Calculated properties

Crystal; Symmetry; Case; Method; Remark; e²Qq/h of ¹¹⁵In [MHz]; ∫(ρ↑ − ρ↓) dV over the atom's Voronoi cell [electrons]
bixbyite In2O3; Ia-3; vanadium (V, which isn't a vacancy) on In's site, charge +1, spin 1/2, on the In site with 6 O at a mean 2.19 Å, about C2 symmetry, nucleus: In with 6 O at 2.11 to 2.38 Å, 3.39 Å from the atom with the most spin, mean of 2 alike; r2SCAN on HSE06 geometries; -; -104; 0.001
monoclinic hafnium oxide; P2_1/c; defect pair of an In dopant on a Hf site and a Lu dopant on a Hf site, charge -1, spin 1/2, about C1 symmetry, nucleus: In with 7 O at 2.11 to 2.38 Å, part of the defect, 2.28 Å from the atom with the most spin; r2SCAN on HSE06 geometries; this charge is never the stable one; 97.3; -0.004